r2SCAN run on BaSnHf2O6 [Pmm2, No. 25] finished: volume = 14 Å³ per atom
r2SCAN run on TiZrC2 [P4/mmm] finished: volume = 12 Å³ per atom